GeNi2Si (100) (P2_1/m), terminated by a half layer of Ni, with Si beneath
functional: r²SCAN
surface energy: 2.13 J/m²

MgMoO4·H2O (P-1), cerium substitutional on magnesium
functional: r²SCAN with HSE06 band edges
remark: further charges may be stable
transition level above valence band (+2/+1): 2.36 eV
transition level below conduction band (+2/+1): 3.33 eV
transition level above valence band (+1/0): 4.73 eV
transition level below conduction band (+1/0): 0.96 eV

B2O4Sr (Pbcn), oxygen vacancy, 8d site (0.09, 0.24, 0.59), growth conditions most favorable to the defect
functional: r²SCAN with HSE06 band edges
formation energy with Fermi level in mid gap: 1.98 eV

S3Sc2 (Fddd), chlorine substitutional on sulfur, crystallographic site 16e, x/a = 0.37, y/b = 0.12, z/c = 0.12
functional: r²SCAN with HSE06 band edges
remark: further charges may be stable
transition level above valence band (+1/0): 1.97 eV
transition level below conduction band (+1/0): 0.02 eV

bixbyite In2O3, carbon substitutional on oxygen
functional: PBE0
remark: C_O(+6) may not be converged
metastable transition level above valence band (+6/+5): 1.84 eV

LaMg2Ni2 (C2/m), (100) surface, ending in Mg over Ni
functional: r²SCAN
work function: 3.41 eV

Mg2PtRh (111) (Fm-3m), terminated by a half layer of Rh, with Mg beneath
functional: r²SCAN
work function: 4.11 eV

S2Se4W3 (P-6m2), sulfur on the selenium site, 2g position, fractional coordinates 0, 0, 0.4, growth environment where the defect forms most readily
functional: r²SCAN+rVV10 with HSE06 band edges
remark: The perfect crystal gains by a distortion that a defect or a carrier set off in another calculation, so it is probably unstable at 0 K, and these numbers are for the undistorted form
formation energy with Fermi level in mid gap: -0.01 eV

chalcopyrite CdGeP2 (I-42d)
functional: r²SCAN
energy above hull: 0.0 meV/atom
cohesive energy: 3.10 eV/atom
density: 4.56 g/cm³
experimental value: density = 4.66 g/cm³ (298 K, X-ray)

O3SbTl (P-31c)
functional: HSE
calculated layer band gap: 4.09 eV

rutile GeO2 (P42/mnm), N on O's site next to a vacancy of O
functional: HSE
remark: N_O–v_O(+4) may not be converged
binding energy (positive if they attract) (N_O(+2) + v_O(+2) → N_O–v_O(+4)): 0.19 eV

BN (F-43m), S on N's site next to a vacancy of N
functional: r²SCAN
remark: S_N–v_N(0) can rearrange into a lower defect; S_N–v_N can rearrange into a lower defect; v_N can rearrange into a lower defect
binding energy (positive if they attract) (S_N(+1) + v_N(-1) → S_N–v_N(0)): 2.25 eV